Computed values

## amorphous In-Ga-Zn oxide (In:Ga:Zn = 1:3:6), H atom (neighbours Zn at 1.58 Å (which has 3 O), Zn at 1.68 Å (4 O); nearest O at 2.51 and 2.51 Å) at an O vacancy holding two H (charge 0; as two H on metals; the missing O was bonded to 1 Ga and 3 Zn; nearest metals Ga at 1.9 Å, Zn at 2.0 Å, Zn at 2.0 Å, Zn at 2.3 Å and Ga at 3.4 Å)
r²SCAN results
remark: such values missed their lab check, which had only other elements; a learned potential made the glass
quadrupole coupling C_Q of ²H: 0.069 MHz
field-gradient asymmetry η: 0.47

## amorphous oxide with a metal composition of In:Ga:Zn = 2:2:1, H atom (neighbours In at 1.76 Å (which has 4 O), In at 2.02 Å (6 O); nearest O at 2.27 and 2.48 Å) at interstitial H (charge -1; as H on metal; nearest metals In at 1.8 Å, In at 2.0 Å, Ga at 2.8 Å, In at 3.1 Å and Zn at 3.2 Å)
r²SCAN results
remark: such values missed their lab check, which had only other elements; a learned potential made the glass; usually not the lowest form at this charge
quadrupole coupling C_Q of ²H: 0.081 MHz
field-gradient asymmetry η: 0.06

## a-InGaZnO4 (low density, 5.53 g/cc), H atom (of a hydroxyl; nearest O at 0.977 and 2.00 Å; its O has In at 2.18 Å (which has 5 O), In at 2.30 Å (5 O), In at 2.35 Å (6 O)) at interstitial H (charge +1; as a hydroxyl; nearest metals In at 2.6 Å, In at 2.6 Å, In at 2.7 Å, Ga at 2.8 Å and Ga at 2.8 Å)
HSE06 on r²SCAN geometries results
remark: such values missed their lab check, which had only other elements; a learned potential made the glass; includes a lasting rearrangement of the glass
quadrupole coupling C_Q of ²H: 0.259 MHz
field-gradient asymmetry η: 0.06

## a-InZnO (In:Zn = 1:1), H atom (neighbours Zn at 1.70 Å (which has 3 O), In at 2.15 Å (5 O), In at 2.24 Å (5 O); nearest O at 2.68 and 2.70 Å) at an O vacancy holding two H (charge +2; as one H on metal and a hydroxyl; the missing O was bonded to 3 In and 1 Zn; nearest metals Zn at 1.9 Å, In at 2.2 Å, In at 2.2 Å, In at 2.7 Å and Zn at 3.3 Å)
LAK on r²SCAN geometries results
remark: such values missed their lab check, which had only other elements; a learned potential made the glass; the structure isn't a minimum in HSE06
quadrupole coupling C_Q of ²H: 0.038 MHz
field-gradient asymmetry η: 0.54

## amorphous oxide with a metal composition of In:Ga:Zn = 1:2:1, H atom (neighbours Ga at 1.55 Å (which has 3 O); nearest O at 2.57 and 2.66 Å) at an O vacancy holding two H (charge 0; as two H on metals; the missing O was bonded to 1 In, 2 Ga and 1 Zn; nearest metals Ga at 1.8 Å, Ga at 2.1 Å, In at 2.1 Å, Zn at 2.6 Å and Zn at 3.6 Å)
r²SCAN results
remark: such values missed their lab check, which had only other elements; a learned potential made the glass
quadrupole coupling C_Q of ²H: 0.079 MHz
field-gradient asymmetry η: 0.02

## amorphous In-Ga-Zn oxide (In:Ga:Zn = 3:1:2), H atom (of a hydroxyl; nearest O at 0.977 and 2.32 Å; its O has In at 2.29 Å (which has 6 O), In at 2.32 Å (5 O), In at 2.37 Å (4 O)) at interstitial H (charge -1; as a hydroxyl; nearest metals In at 2.7 Å, In at 2.8 Å, In at 2.8 Å, Ga at 2.9 Å and Zn at 3.3 Å)
LAK on r²SCAN geometries results
remark: such values missed their lab check, which had only other elements; a learned potential made the glass; it may ionize in a larger cell; metals trap two of the electrons, and in HSE06 such forms are almost never as stable as charge +1
quadrupole coupling C_Q of ²H: 0.271 MHz
field-gradient asymmetry η: 0.01

## amorphous oxide with a metal composition of In:Ga:Zn = 1:3:2, H atom (neighbours Ga at 1.58 Å (which has 3 O); nearest O at 2.57 and 2.67 Å) at an O vacancy holding one H (charge -1; as H on metal; the missing O was bonded to 2 In and 1 Ga; nearest metals In at 1.4 Å, In at 1.8 Å, Ga at 2.3 Å, Zn at 3.4 Å and Zn at 3.4 Å)
r²SCAN results
remark: such values missed their lab check, which had only other elements; a learned potential made the glass; metals trap two of the electrons, and in HSE06 such forms are almost never as stable as charge +1
quadrupole coupling C_Q of ²H: 0.070 MHz
field-gradient asymmetry η: 0.05

## amorphous oxide with a metal composition of In:Ga:Zn = 4:1:1, H atom (neighbours Zn at 1.91 Å (which has 4 O), In at 2.10 Å (5 O), In at 2.10 Å (5 O); nearest O at 2.58 and 2.66 Å) at an O vacancy holding one H (charge +1; as H on metal; the missing O was bonded to 3 In and 1 Zn; nearest metals Zn at 1.9 Å, In at 2.1 Å, In at 2.2 Å, In at 2.4 Å and In at 3.6 Å)
r²SCAN results
remark: such values missed their lab check, which had only other elements; a learned potential made the glass
quadrupole coupling C_Q of ²H: -0.015 MHz
field-gradient asymmetry η: 0.53

## a-GaZnO (Ga:Zn = 5:1), H atom (neighbours Ga at 1.68 Å (which has 4 O), Zn at 1.79 Å (3 O); nearest O at 2.45 and 2.63 Å; H at 2.29 Å) at an O vacancy holding two H (charge 0; as two H on metals; the missing O was bonded to 2 Ga and 2 Zn; nearest metals Zn at 1.8 Å, Ga at 2.0 Å, Ga at 2.1 Å, Zn at 2.3 Å and Ga at 3.3 Å)
r²SCAN results
remark: such values missed their lab check, which had only other elements; a learned potential made the glass
quadrupole coupling C_Q of ²H: 0.072 MHz
field-gradient asymmetry η: 0.10

## amorphous oxide with a metal composition of In:Ga:Zn = 2:3:1, H atom (neighbours Ga at 1.61 Å (which has 3 O), In at 2.09 Å (5 O); nearest O at 2.68 and 2.69 Å) at an O vacancy holding one H (charge +1; as H on metal; the missing O was bonded to 1 In and 2 Ga; nearest metals Ga at 1.7 Å, In at 2.0 Å, Ga at 2.8 Å, Ga at 2.9 Å and Ga at 3.3 Å)
HSE06 on r²SCAN geometries results
remark: such values missed their lab check, which had only other elements; a learned potential made the glass
quadrupole coupling C_Q of ²H: 0.074 MHz
field-gradient asymmetry η: 0.22

## a-InGaO (In:Ga = 2:1), H atom (neighbours Ga at 1.72 Å (which has 4 O), In at 2.01 Å (4 O); nearest O at 2.48 and 2.56 Å) at an O vacancy holding one H (charge +1; as H on metal; the missing O was bonded to 1 In and 2 Ga; nearest metals Ga at 2.1 Å, Ga at 2.5 Å, In at 3.1 Å, Ga at 3.2 Å and Ga at 3.6 Å)
LAK on r²SCAN geometries results
remark: such values missed their lab check, which had only other elements; a learned potential made the glass
quadrupole coupling C_Q of ²H: 0.060 MHz
field-gradient asymmetry η: 0.17

## a-InZnO (In:Zn = 1:5), H atom (neighbours Zn at 1.69 Å (which has 3 O), Zn at 1.86 Å (4 O), Zn at 2.01 Å (2 O); nearest O at 2.72 and 2.90 Å) at an O vacancy holding one H (charge -1; as H on metal; the missing O was bonded to 4 Zn; nearest metals Zn at 1.8 Å, Zn at 1.9 Å, Zn at 2.1 Å, Zn at 2.7 Å and Zn at 3.1 Å)
HSE06 on r²SCAN geometries results
remark: such values missed their lab check, which had only other elements; a learned potential made the glass; it may ionize in a larger cell; metals trap two of the electrons, and in HSE06 such forms are almost never as stable as charge +1; the sign means little, as η is near 1
quadrupole coupling C_Q of ²H: -0.038 MHz
field-gradient asymmetry η: 0.89

## a-InZnO (In:Zn = 1:2), H atom (of a hydroxyl; nearest O at 1.004 and 1.64 Å; its O has Zn at 2.04 Å (which has 4 O), In at 2.17 Å (4 O), In at 2.35 Å (6 O)) at an O vacancy holding two H (charge +2; as one H on metal and a hydroxyl; the missing O was bonded to 2 In and 2 Zn; nearest metals Zn at 2.0 Å, In at 2.1 Å, In at 2.6 Å, Zn at 3.0 Å and Zn at 3.0 Å)
LAK on r²SCAN geometries results
remark: such values missed their lab check, which had only other elements; a learned potential made the glass
quadrupole coupling C_Q of ²H: 0.185 MHz
field-gradient asymmetry η: 0.05

## amorphous In-Ga-Zn oxide (In:Ga:Zn = 1:4:1), H atom (neighbours Ga at 1.53 Å (which has 4 O); nearest O at 2.70 and 2.73 Å; H at 2.10 Å) at an O vacancy holding two H (charge 0; as two H on metals; the missing O was bonded to 1 In and 2 Ga; nearest metals Ga at 2.1 Å, Ga at 2.4 Å, In at 2.5 Å, Ga at 2.9 Å and Ga at 3.3 Å)
HSE06 on r²SCAN geometries results
remark: such values missed their lab check, which had only other elements; a learned potential made the glass
quadrupole coupling C_Q of ²H: 0.084 MHz
field-gradient asymmetry η: 0.05

## amorphous Ga2O3, H atom (neighbours Ga at 1.63 Å (which has 4 O), Ga at 1.95 Å (4 O); nearest O at 2.38 and 2.40 Å) at an O vacancy holding two H (charge +2; as one H on metal and a hydroxyl; the missing O was bonded to 3 Ga; nearest metals Ga at 1.8 Å, Ga at 1.9 Å, Ga at 2.2 Å, Ga at 2.8 Å and Ga at 2.9 Å)
HSE06 on r²SCAN geometries results
remark: such values missed their lab check, which had only other elements; a learned potential made the glass
quadrupole coupling C_Q of ²H: 0.059 MHz
field-gradient asymmetry η: 0.55

## a-InGaO (In:Ga = 1:5), H atom (neighbours Ga at 1.53 Å (which has 4 O); nearest O at 2.53 and 2.62 Å; H at 2.09 Å) at an O vacancy holding two H (charge 0; as two H on metals; the missing O was bonded to 3 Ga; nearest metals Ga at 2.0 Å, Ga at 2.0 Å, Ga at 2.5 Å, Ga at 3.2 Å and Ga at 3.6 Å)
r²SCAN results
remark: such values missed their lab check, which had only other elements; a learned potential made the glass
quadrupole coupling C_Q of ²H: 0.088 MHz
field-gradient asymmetry η: 0.08